DFT results

- AlTaTiC [P3̄m1], under biaxial strain of -1.5% in the (0001) plane: PET-OMat-S (machine-learned potential) elastic strain energy 6.917 meV per atom, average in-plane stress (tensile positive) -5.264 GPa
- AuSi₂N₃ [Cmc2₁], (100)-plane biaxial strain: +2.4%, cell clamped out of plane: DFT-PBEsol elastic strain energy 13.29 meV per atom, average in-plane stress (tensile positive) 8.403 GPa